DFT results

MACE-MPA-0 (machine-learned potential) gives InGaAl2O6 (R3) (remark: doubtful: the cell and its end members may not have kept one structure) an energy of mixing from GaAlO3 and InAlO3 in the R3c structure of 15.21 meV/atom.